Calculations on tricarbonyl(trimethylenemethane)ruthenium adsorbed on a full inhibitor layer of acetylacetone (enol) (bound by Hacac → C5H7O2* + ½ H2; 2.5 per nm²), less one molecule per cell, on clean Ru(0001) surface (in-plane cell area 1.57 nm²) with transition-state theory on optB88-vdW//r2SCAN+rVV10 (remark: not checked against measurements; it binds more strongly between the inhibitors; with estimated vibrations) yield an E$_a$(molecular desorption, 250 °C) in the Arrhenius rate law of 0.74 eV, a log10 of the molecular desorption rate constant in s⁻¹ at 150 °C of 8.7, a log10 of the molecular desorption rate constant in s⁻¹ at 250 °C of 10.4 and a log10 of the molecular desorption rate constant in s⁻¹ at 350 °C of 11.6.
With HISS, we obtain for a Pt$_{\mathrm{Si}}$ center in α-quartz SiO$_2$ (P3$_2$21) (spin state with total moment 1 μB for defect charge +1 and 2 μB for defect charge 0) (remark: the spin is unsure; a lower electronic state was found; such values missed their lab check) a spectral width of the emission at T = 0 K (e⁻ capture, initial q = +1) of 0.60 eV.
Calculations on Ir_i in amorphous Si$_3$N$_4$ (Fermi level in the centre of the gap) with HSE06 on r2SCAN geometries (remark: not checked against measurements; a learned potential made the glass; no lower charge was tried; the guest binds to a flaw of the glass in some cells) yield a preferred charge state of -1 e.
Calculations on the gas-phase dissociation Ir(thd)⁻ → Ir + thd⁻ (thd: 2,2,6,6-tetramethyl-3,5-heptanedionato) with ωB97M-V//ωB97X-D3(BJ) (remark: not checked against measurements; includes a large, rough spin-orbit shift; a ground state's spin is unsure) yield an E$_{diss}$ at 0 K of 1.01 eV.
Calculations on a single Cu adatom at a close-packed step, with Co in every second site of its edge, of Cu(100) with transition-state theory on r2SCAN+rVV10 with PBEsol's prefactor (remark: this method missed its lab check on barriers; the added element's arrangement is assumed) yield a rate constant k(25 °C) per path for hops along the step's lower edge of 3.2e+06 s⁻¹, a rate constant k(100 °C) per path for hops along the step's lower edge of 5.3e+07 s⁻¹, a rate constant k(250 °C) per path for hops along the step's lower edge of 1.3e+09 s⁻¹ and a rate constant k(400 °C) per path for hops along the step's lower edge of 7.7e+09 s⁻¹.
With RPBE//r2SCAN+rVV10, we obtain for the reaction H2 → H* + H* (with one H going to the surface's N) on clean TiN(100) surface (in-plane cell area 1.16 nm²) (remark: r2SCAN+rVV10 missed its lab check on barriers) a TS energy relative to separated reactants of 1.02 eV.
With harmonic transition-state theory on optB88-vdW//rev-vdW-DF2, we obtain for *CH$_3$N(CH$_2$)CH$_2$CH(CH$_3$)O → *CH$_3$N(CH)CH$_2$CH(CH$_3$)O + *H over Ni(111) (remark: the same calculation in rev-vdW-DF2 missed its lab check on barriers) a log10 of the rate constant of the forward reaction in s⁻¹ at 200 °C of 6.9, a log10 of the rate constant of the forward reaction in s⁻¹ at 300 °C of 8.0, a log10 of the rate constant of the forward reaction in s⁻¹ at 400 °C of 8.8 and a log10 of the backward rate constant in site⁻¹ s⁻¹ at 300 °C and unit coverages of 6.3.
With PBE0-D3(BJ)//ωB97X-D3(BJ), we obtain for gaseous ReBr3⁻ (sextet, anion of: rhenium tribromide) a change in electronic energy from sextet to quartet of 0.36 eV.
With DFT-LDA, we obtain for an antiparallel bilayer of ZrS2 on GaSe in AbbA BaC stacking (sites lettered from the bottom, anions in capitals, strained to a common lattice) (remark: not checked against measurements) a van der Waals gap (distance between facing atomic planes) of 3.020 Å, an out-of-plane potential difference (top minus bottom, in vacuum) of -94.1 mV, a wavenumber of the rigid-layer shear mode of 12.5 cm-1 and an interlayer breathing mode frequency in the rigid-layer approximation of 33.0 cm-1.
With r2SCAN+rVV10, we obtain for an As dangling bond with one As, one Ga and one In back-bond near the Al$_2$O$_3$/As-terminated In$_{0.5}$Ga$_{0.5}$As(001) interface (1.4 Å into the In0.5Ga0.5As from interface 2, the lower As-terminated (001) face of In0.5Ga0.5As against Al2O3, total charge 0, reaction: among the atoms of As• + HCl, a step that breaks As-H and forms As-H) (remark: one path at one site in one model; a more direct path may be much lower; not checked against measurements) a forward activation energy of 1.46 eV and an E$_{TS}$ − E$_{FS}$ of 1.57 eV.
Calculations on gaseous Al(SiCl3)(CH3)2 with ωB97X-D3(BJ) yield a dipole moment of 3.38 D.
Calculations on an In atom (with a share of the trapped electrons; neighbours O at 2.11, 2.26, 2.26 and 2.30 Å; nearest metal Zn at 2.55 Å; 1.87 Å from the defect) at an O vacancy holding one H (charge -1; as H on metal; the missing O was bonded to 3 In and 1 Zn; nearest metals Zn at 1.6 Å, In at 1.9 Å, In at 2.4 Å, In at 2.4 Å and Ga at 3.5 Å) in amorphous InGaZnO$_4$ with r2SCAN ΔSCF (remark: not checked against measurements; a learned potential made the glass; metals trap two of the electrons, and in HSE06 such forms are almost never as stable as charge +1; without the cell's charged background, about 0.2 eV higher per unit of positive charge) yield an In 3d core-level binding energy shift relative to the In average in the defect-free film of -0.47 eV.